Calculated properties

Ti₅Cu in Cmmm, (100) surface plane, t_film = 8.0 Å; HSE12; N(E) within ~0.2 eV of E_F: 0.666 states/eV per atom
MoAlSb in I4mm, (100) surface, 6.9 Å film; r2SCAN; N(E) within ~0.2 eV of E_F: 0.981 states/eV per atom